DFT results

## Sr-terminated SrZrO3(101) with an Au(001) overlayer
r2SCAN+rVV10 with HSE06 band edges results
electron barrier height: 2.59 eV